Simulation summary

PBEsol ΔSCF on HSE06 geometries run on β-Ga2O3(-201) capped with amorphous Al2O3, O atom (bonded to 2 Al at 1.82 to 1.90 Å and 2 Ga at 2.17 to 2.20 Å; 5.0 Å from the defect's centre; 1.2 Å into the amorphous Al2O3 from the interface) at interstitial H (charge +1; 0.5 Å into the amorphous Al2O3 from the interface) in a stack (remark: atoms' shifts narrowly missed their lab check; one small model of the interface; the glass has partly ordered) finished: O 1s core-level shift relative to the same atom in the defect-free structure = 0.22 eV, O 1s chemical shift due to initial-state effects, relative to the same atom in the defect-free system = 0.23 eV, final-state (screening) contribution to the O 1s binding energy shift relative to the same atom in the defect-free structure = -0.01 eV
r2SCAN ΔSCF on r2SCAN+rVV10 geometries run on (101) surface of α-cristobalite SiO2 bearing 2.4 trimethylsiloxy and 2.4 OH groups per square nanometer, O atom (in CH2O; bonded to C, and to Si of the surface; accepting an H bond from O) of reacted HCHO (turned into C2H5O (with CH3 from the slab, on Si)), surface concentration Γ = 0.61 nm⁻² (remark: not checked against measurements; one of several forms of this termination; other products may be lower) finished: O 1s core-level shift (CLS) from the line of O bound to C in gas-phase HCHO = -2.27 eV, initial-state contribution to the O 1s core-level shift relative to O bonded to C in gas-phase HCHO = -0.41 eV, final-state component ΔE_final of the O 1s shift from O bonded to C in HCHO gas = -1.86 eV
r2SCAN ΔSCF on r2SCAN+rVV10 geometries run on InGaZnO4 (amorphous, 6.9 surface OH per nm²), O atom (in C6H19N3OTa; bonded to H and Ta) of the adsorbed product of the step O-Ta(NMe2)4* + H2O → O-Ta(NMe2)3(OH)* + HNMe2 (earlier: Ta(NMe2)5 binds at O-H and loses NMe2 as HNMe2), surface concentration Γ = 0.86 nm⁻² (remark: not checked against measurements; one small patch, and a learned potential made the glass; the surface is metastable, as it has a lower form; the product may have lower forms) finished: oxygen 1s core-electron binding energy shift (ΔCEBE) from O bonded to 2 H in gaseous H2O = -3.64 eV, O 1s XPS shift due to initial-state effects, relative to O with 2 bonded H neighbors in H2O vapor = -0.46 eV, final-state contribution to the O 1s core-level shift relative to O bonded to 2 H in gas-phase H2O = -3.18 eV
PBEsol ΔSCF on r2SCAN+rVV10 geometries run on clean C54 TiSi2(001) surface, O atom (bonded to 2 Si and Ti of the surface) of reacted SO2 (split into 2 × O (on Si and Ti) and S (on Si and Ti)), surface concentration Γ = 0.64 nm⁻² (remark: not checked against measurements; the thin slab distorts; the surface is metastable, as it has a lower form; other products may be lower) finished: O 1s BE shift (after adding the work function of the surface without adsorbates, reference: O attached to S in SO2 vapor) = -4.66 eV